* Ra7BaPt in I4mm: PBEsol with the coupling to phonons Sommerfeld coefficient 13.07 mJ/(mol K²)
* LiBeB2N3 in Cm: HSE06 hybrid DFT theoretical min. direct gap 4.50 eV